Computed values

| Formula | Space group | Theory | D(E) averaged from about 0.2 eV below to about 0.2 eV above E_F [states/eV per atom] |
|---|---|---|---|
| Ba2TaO4 | I4/mmm | r²SCAN+rVV10 | 0.291 |